Calculated properties

orthorhombic ordered GaP0.6Sb0.4(100) (space group Imm2) (film thickness 8.1 Å) was studied in PBEsol, where its γ_surf equals 0.6 J m⁻². Within HSE06, the (001) surface of LiCaAs (space group Pnma) (15.7 Å film) is found to have a γ_surf of 0.9 J m⁻². tetragonal TiNb2Mo3(110) (space group P4/mmm) (film thickness 6.7 Å) was studied in BEEF-vdW (remark: doubtful: it includes the strain energy of another functional's geometry), where its γ_surf equals 2.5 J m⁻². orthorhombic Pt5Pd4(010) (space group Immm) (film thickness 12.4 Å) was studied in r²SCAN, where its γ_surf equals 2.1 J m⁻². cubic MgSc2Ir(110) (space group Fm-3m) (film thickness 4.7 Å) was studied in BLYP (remark: doubtful: it includes the strain energy of another functional's geometry), where its γ_surf equals 0.9 J m⁻². Within PBEsol, tetragonal BaPt2Al2(100) (space group P4/nmm) (film thickness 11.1 Å) is found to have a γ_surf of 1.0 J m⁻². Within r²SCAN+SOC, monoclinic Ba3Pd2Cu2(010) (space group C2/m) (film thickness 10.9 Å) (remark: doubtful: it includes the strain energy of another functional's geometry) is found to have a γ_surf of 0.7 J m⁻². rhombohedral ordered Rb0.5Na0.5HgBr3(11-20) (space group R-3) (film thickness 14.2 Å) was studied in HSE06 (remark: doubtful: it includes the strain energy of another functional's geometry), where its γ_surf equals 0.0 J m⁻². Within rev-vdW-DF2, tetragonal TiMo2Al2(100) (space group P4/mbm) (film thickness 10.1 Å) (remark: doubtful: it includes the strain energy of another functional's geometry) is found to have a γ_surf of 2.8 J m⁻². tetragonal Y2HfGa2(100) (space group P4/mbm) (film thickness 7.3 Å) was studied in PET-OMAD-S (machine-learned potential), where its γ_surf equals 1.5 J m⁻². Within r²SCAN, hexagonal Zr4ZnInC2(11-20) (space group P-6m2) (film thickness 5.0 Å) is found to have a γ_surf of 2.0 J m⁻². Within PET-OMAD-S (machine-learned potential), trigonal Mg3Y2Au4(10-10) (space group P-3m1) (film thickness 8.2 Å) (remark: doubtful: the cells may differ in a second way, such as a distortion that only some of them made, so their differences needn't come from the stated change) is found to have a γ_surf of 1.1 J m⁻².